1. PdCu7 in Pmm2, No. 25: EAM (force field) lowest optical-branch frequency at the BZ center (negative for an imaginary mode) 55.86 cm⁻¹
2. anhydrite II (CaSO4), (100) plane strained biaxially by -0.5%: r2SCAN+rVV10 (remark: doubtful) hole effective mass (harmonic mean over directions) 3.555 mₑ
3. Ta6WGe7 in C2/m, No. 12: PBEsol+SOC electronic density of states near the Fermi level (within about 0.4 eV) 0.559 states/eV per atom
4. TiCoNiSi6 in I4mm, +3% uniaxial strain along [100]: PBE (remark: doubtful) strain-induced change in total energy 5.406 meV per atom